Computed values

Q: What does DD-r2SCANH with spin-orbit coupling give for ordered MgTe₀.₂₅Se₀.₇₅ [#215]?
A: The E_g^dir − E_g (DD-r2SCANH) is 0.00 eV.

Q: What does DD-r2SCANH with spin-orbit coupling give for BiBAsO₃(BO₃) [#198]?
A: The E_g^dir − E_g (DD-r2SCANH) is 0.03 eV.